| compound | space group | method | result |
|---|---|---|---|
| AgCdCuGeSe₄ | No. 82 | r²SCAN+rVV10 | modulus of rigidity 18 GPa; Young's modulus of elasticity 49 GPa |
| O₅Y₂Zr | No. 62 | diffusion Monte Carlo on cohesion (with LDA's fixed nodes) | diffusion Monte Carlo cohesive energy 7.49 eV/atom |